Compound, Symmetry, Functional, Mean plasma frequency [eV]
Ir2LaGe2, I4/mmm, "r2SCAN, from the Fermi surface", 4.11
BC8 Sn, -, "r2SCAN, from the Fermi surface", 2.08
NbSiSe, P4/nmm, "r2SCAN+rVV10, from the Fermi surface", 3.81
IrLaSi3, I4mm, "r2SCAN, from the Fermi surface", 4.02
TlMgGd, P6_3mc, "r2SCAN, from the Fermi surface", 2.05